| formula | symmetry | system | theory | remark | result |
|---|---|---|---|---|---|
| alpha-trisilicon tetranitride | P31c, trigonal | +0.8% [11-20] uniaxial strain | PBE | doubtful | hole conductivity effective mass (directional harmonic mean) 1.411 m_0 |
| monoclinic GaB2N2As | Cm, monoclinic | ε_biax = +1.2% in the (001) plane | LDA | doubtful | hole conductivity effective mass (directional harmonic mean) 0.310 m_0 |
| ZrSnS4 | - | 2D slab, uniaxial strain εyy = +2%, y in-plane and ⊥ shortest lattice vector | PBE | doubtful: the gap is so narrow that the bands may be inverted | hole conductivity effective mass (directional harmonic mean) 0.346 m_0 |
| La4Y2O9 | R3 | - | PBE | - | hole conductivity effective mass (directional harmonic mean) 2.478 m_0 |
| AlAs | Pa-3 | - | LAK | - | hole conductivity effective mass (directional harmonic mean) 0.230 m_0 |
| Lu3TaO7 | C2221 | - | PBEsol | - | hole conductivity effective mass (directional harmonic mean) 1.728 m_0 |
| alpha-dirhodium trioxide | - | ε_biax = +0.8% in the (0001) plane | PBEsol | - | hole conductivity effective mass (directional harmonic mean) 1.979 m_0 |
| Rb5PCl2 | P4/mmm | - | PBE+D3 | - | hole conductivity effective mass (directional harmonic mean) 1.942 m_0 |
| rhombohedral barium metatitanate | R3m, rhombohedral | ε = +3% along [0001], all other strain components zero | PW91 | doubtful | hole conductivity effective mass (directional harmonic mean) 1.259 m_0 |
| tetragonal ordered Ge0.5Si2.5N4 | I-4, tetragonal | - | r2SCAN | doubtful | hole conductivity effective mass (directional harmonic mean) 1.408 m_0 |
| orthorhombic Mg3B2S6 | Pnnm, orthorhombic | - | PBE | - | hole conductivity effective mass (directional harmonic mean) 1.213 m_0 |
| trigonal La2YScO6 | P3m1, trigonal | - | SCAN | - | hole conductivity effective mass (directional harmonic mean) 2.850 m_0 |
| cubic perovskite GeTiO3 | - | - | PBE+U | doubtful | hole conductivity effective mass (directional harmonic mean) 1.473 m_0 |
| monoclinic ordered Ge0.4Si0.6 | C2/m, monoclinic | - | PBEsol | - | hole conductivity effective mass (directional harmonic mean) 0.165 m_0 |
| tetragonal ordered MgZr0.5Ti0.5O3 | I4mm, tetragonal | - | r2SCAN | doubtful | hole conductivity effective mass (directional harmonic mean) 1.484 m_0 |
| trigonal B3NP2 | P3m1, trigonal | ε = +1.5% along [11-20], all other strain components zero | PBE | - | hole conductivity effective mass (directional harmonic mean) 0.354 m_0; strain energy per atom 2.356 meV per atom; uniaxial stress σ (positive in tension) 5.174 GPa |